First-principles data

| Crystal | System | Theory | Remark | Segregation energy from its most stable site in bulk Rh (negative if bound) [eV] |
|---|---|---|---|---|
| Bi diffusion along the coincidence-site-lattice interface between Rh(111) and Al-terminated α-Al2O3(0001) | 3:1 coincidence cell, rotation angle 30°, Al2O3 strained by -2.2% and -2.2% | PBEsol | the same calculation in r2SCAN missed its lab check; an idealized interface; the cell's two interfaces act on each other across the thin layer | -1.32 |